Formula	Space group	System	Functional	N(E) within ~0.4 eV of E$_F$ [states/eV per atom]
face-centered cubic zirconium	-	neutral $\mathrm{Zr_{i}}$ center, 27-atom cell	DFT (PBEsol)	1.300
rock-salt indium(III) arsenide	Fm$\bar{3}$m	$\mathrm{Ge_{In}}$ center, 1 in 16	hybrid DFT (HSE06)	0.487